TiFeNiRh (Pmmm) by r²SCAN -> net magnetization 0.7 μB per atom
Ra3TcO6 (No. 12) by r²SCAN -> net magnetization 0.0 μB per atom